Calculated properties

| Compound | Symmetry | Theory | Remark | Result | measured |
|---|---|---|---|---|---|
| InAlN2 | Pna21, orthorhombic | HSE06 | - | theoretical minimum vertical gap between the valence and conduction bands 2.78 eV; theoretical Eg (with SOC) 2.77 eV | Al0.5In0.5N (alloy, wurtzite, P63mc): optical gap = 2.56 eV (film, sputtered on sapphire, degenerate n-type 10^20-10^21 cm-3, Burstein-Moss shifted) |
| AlTa2O6 | P42/mnm, tetragonal | r2SCAN | - | theoretical minimum vertical gap between the valence and conduction bands 0.77 eV | - |
| pyrochlore Lu2Sn2O7 | - | HSE06 | - | theoretical minimum vertical gap between the valence and conduction bands 4.46 eV; theoretical Eg (with SOC) 4.44 eV; mass density 8.50 g/cm³; decomposition energy ΔEd (compound minus competing phases) -21 meV/atom | - |
| cubic MoF6 | - | HSE06 | - | theoretical minimum vertical gap between the valence and conduction bands 6.04 eV | - |
| tetragonal Ru2Si3 | - | HSE06 | - | theoretical minimum vertical gap between the valence and conduction bands 0.87 eV; theoretical Eg (with SOC) 0.86 eV | band gap = 0.44 eV (tetragonal (high-temperature), high-temperature phase, from resistivity, resistivity vs temperature), band gap = 0.44 eV (tetragonal, high-temperature phase, above 1200 K, high-temperature resistivity) |
| AmF2 | Pnma, orthorhombic | HSE06 | - | theoretical minimum vertical gap between the valence and conduction bands 1.74 eV | - |
| MgAl2SiN4 | I-42m, tetragonal | HSE06 | - | theoretical minimum vertical gap between the valence and conduction bands 4.69 eV | - |
| Nd2SiO5 | C2/c, monoclinic | HSE06 | 4f levels left out | theoretical minimum vertical gap between the valence and conduction bands 6.27 eV | - |